Calculated properties

Calculations on a neutral Al-on-In antisite defect (next to 4 As) in In3AlAs3Sb (space group #6) (calculated in a cell of 32 atoms) with GW (G0W0@r²SCAN) yield a calculated widest gap near the Fermi level of 0.461 eV and a calculated gap between filled and empty levels of 0.461 eV.

With r2SCAN, we obtain for a neutral Mg-on-Y antisite defect in Mg4YPt2 (space group #136) (28-atom supercell, referenced to the pure elements) a formation energy of 1.33 eV.

With r²SCAN+rVV10, we obtain for a two-dimensional structure of Ta2MoS5Se (space group #8) (2-layer) a density of states within about 0.2 eV of the Fermi level of 0.584 states/eV per atom.

Calculations on ZnCN2 (zinc carbodiimide) (space group #166) with HSE06 yield a lattice constant a of 3.269 Å, a lattice constant c of 14.02 Å, a density of 4.049 g/cm³, a mean distance to the nearest neighbour of 1.465 Å and a shortest distance between two atoms of 1.223 Å.

With HSE06, we obtain for a neutral N vacancy (site 4 of 7) in HfZr4Nb2N7 (space group Cm) (42-atom cell, from the pure elements) (remark: doubtful: it includes the strain energy of another functional's geometry) a formation energy of 2.14 eV.

Calculations on Hf3Ag2 (space group I4/mmm) with LDA yield a calculated band gap of 0.00 eV.

Calculations on Hf5Fe2Au (space group I4/mcm) with PBEsol yield a density of states within about 0.4 eV of the Fermi level of 0.903 states/eV per atom.

With PBEsol, we obtain for Ta2V2C3 (space group #12) a bulk modulus of 252 GPa.

With HSE06, we obtain for Gd2Au2Sn (space group #127) a net magnetic moment of 2.90 μB per atom.

Calculations on the (110) surface of K2GeF6 (potassium fluorogermanate) (space group #225) (11.6 Å thick) with r²SCAN+D3(BJ) yield an ionization potential of 9.08 eV.

With r2SCAN, we obtain for a Zn-on-Ag substitution in BaSr2Ag6 (space group #191) (1 out of 18) a density of states within about 0.4 eV of the Fermi level of 0.417 states/eV per atom.

With LDA, we obtain for GeSi3 (110) (space group #122) (7.8 Å layer with hydrogen surface passivation) a calculated smallest direct gap of 1.116 eV.